First-principles data

crystal	symmetry	case	theory	result
CuPt-ordered Ga2AsSb	R3m	-1.5% uniaxial strain along [0001]	MACE-MPA-0 (machine-learned potential)	energy relative to the unstrained cell 1.743 meV/atom; uniaxial stress, positive in tension -1.393 GPa
Li2Cu2NCl	Immm	+1% equibiaxial strain in (010)	r2SCAN	energy relative to the unstrained cell 0.606 meV/atom; mean in-plane stress, positive in tension 0.594 GPa
Ti4CN3	R-3m	-0.75% biaxial strain in the (0001) plane	GFN1-xTB (tight binding)	energy relative to the unstrained cell 1.248 meV/atom; mean in-plane stress, positive in tension -3.258 GPa
thortveitite-type Mg2As2O7	C2/m	-1% equibiaxial strain in (001)	PBEsol	energy relative to the unstrained cell 0.969 meV/atom; mean in-plane stress, positive in tension -1.329 GPa